{"compound": "Sc2Se", "space_group": "Pnma, no. 62", "method": "r²SCAN", "DOS within ~0.4 eV of E_F [states/eV per atom]": 0.850}